Simulation summary

Crystal	Space group	Method	DOS within ~0.4 eV of E_F [states/eV per atom]
HgPb2Sn3Te6	C2/m	r2SCAN	0.290